Computed values

- clean Ru(0001) vs. amorphous HfO2 with 6.7 OH/nm², initial uptake of tricarbonyl(trimethylenemethane)ruthenium after the inhibitor trimethoxy(propyl)silane (100 Pa; a layer with a one-molecule gap in each cell wherever it stays), precursor at 10 Pa: transition-state theory on optB88-vdW//r²SCAN+rVV10 (no better than guessing on published processes) (remark: r2SCAN+rVV10 missed its lab check on sticking probabilities; first steps on ideal surfaces, not a film's selectivity; one patch of a glass that a learned potential made; this approach missed its lab check on selectivity; uptake on Ru(0001) may be too high) log10 uptake rate on Ru(0001) minus log10 uptake rate on HfO2 at 150 °C 11.7